Calculations on amorphous ZrFeNb (atomic ratio Zr:Fe:Nb = 69:25:6) with DFT-r2SCAN (remark: a learned potential made the glass) yield a density of 6.869 g/cm³, a mean coordination of 12.387, a mean bond length of 3.049 Å and a formation energy of 0.112 eV/atom.
Calculations on amorphous Al–Sr–Si–O (17.7 at.% Al, 17.7 at.% Sr, 6.8 at.% Si and 57.8 at.% O) with a learned potential yield a density of 3.529 g/cm³, a number density of 67.548 atoms/nm³ and a mean coordination of the cations of 5.207.
Calculations on amorphous As33Si17Se26.5Te23.5 with a learned potential yield a density of 4.159 g/cm³, a number density of 31.149 atoms/nm³ and a mean coordination of 2.696.
Calculations on amorphous As31Ge16Se53 with r2SCAN+rVV10 (remark: a learned potential made the glass) yield a density of 4.327 g/cm³, a Young's modulus of 16.892 GPa, a mean coordination of 2.637, a mean bond length of 2.421 Å and a formation energy of -0.088 eV/atom.
With r2SCAN+rVV10, we obtain for amorphous Y–Zr–O (20.6 at.% Y, 16.2 at.% Zr and 63.2 at.% O) (remark: a learned potential made the glass) a density of 5.274 g/cm³, a Young's modulus of 119.368 GPa, a mean coordination of the cations of 6.431, a mean bond length of 2.228 Å and a formation energy of -3.762 eV/atom.
Calculations on amorphous Fe81P19 with DFT-r2SCAN (remark: a learned potential made the glass) yield a density of 7.16 g/cm³.
Calculations on amorphous Si–Y–O (24.6 at.% Si, 10.5 at.% Y and 64.9 at.% O) with r2SCAN+rVV10 (remark: a learned potential made the glass) yield a density of 3.259 g/cm³, a Young's modulus of 79.232 GPa, a mean coordination of the cations of 4.729, a mean bond length of 1.904 Å and a formation energy of -3.225 eV/atom.
With DFT-r2SCAN, we obtain for amorphous FeNbSiB (atomic ratio Fe:Nb:Si:B = 61:15:14:10) (remark: a learned potential made the glass) a density of 7.233 g/cm³, a mean coordination of 12.165, a mean bond length of 2.591 Å and a formation energy of -0.057 eV/atom.
With r2SCAN+rVV10, we obtain for amorphous Ti–Sr–Mg–Hf–O (16.7 at.% Ti, 8.9 at.% Sr, 7.8 at.% Mg, 5.4 at.% Hf and 61.1 at.% O) (remark: a learned potential made the glass) a density of 4.773 g/cm³, a Young's modulus of 96.554 GPa, a mean coordination of the cations of 5.843, a mean bond length of 2.162 Å and a formation energy of -3.359 eV/atom.
Calculations on amorphous AsSbTeSe (atomic ratio As:Sb:Te:Se = 22:30:17:31) with r2SCAN+rVV10 (remark: a learned potential made the glass) yield a density of 5.274 g/cm³, a Young's modulus of 19.267 GPa, a mean coordination of 2.630, a mean bond length of 2.663 Å and a formation energy of -0.040 eV/atom.
Calculations on amorphous ZrTaCu (atomic ratio Zr:Ta:Cu = 71:19:10) with DFT-r2SCAN (remark: a learned potential made the glass; some cells are partly ordered) yield a density of 8.25 g/cm³.
Calculations on amorphous GeSiSe (atomic ratio Ge:Si:Se = 14:11:75) with a learned potential yield a density of 3.615 g/cm³, a number density of 30.036 atoms/nm³ and a mean coordination of 2.501.
Calculations on amorphous Hf–Al–Ti–Sr–O (19.7 at.% Hf, 6.1 at.% Al, 5.4 at.% Ti, 4.7 at.% Sr and 64.1 at.% O) with r2SCAN+rVV10 (remark: a learned potential made the glass) yield a density of 7.155 g/cm³, a Young's modulus of 128.120 GPa, a mean coordination of the cations of 6.159, a mean bond length of 2.134 Å and a formation energy of -3.564 eV/atom.
Calculations on amorphous Si–Mg–Y–B–O (20 at.% Si, 8.7 at.% Mg, 7.2 at.% Y, 1.9 at.% B and 62.3 at.% O) with r2SCAN+rVV10 (remark: a learned potential made the glass) yield a density of 3.195 g/cm³, a Young's modulus of 90.366 GPa, a mean coordination of the cations of 4.606, a mean bond length of 1.899 Å and a formation energy of -3.126 eV/atom.
Calculations on amorphous Hf79Al21 oxynitride with 7% N with r2SCAN+rVV10 (remark: a learned potential made the glass) yield a density of 8.53 g/cm³.
Calculations on amorphous Sb22As20S32Se26 with r2SCAN+rVV10 (remark: a learned potential made the glass) yield a density of 4.29 g/cm³.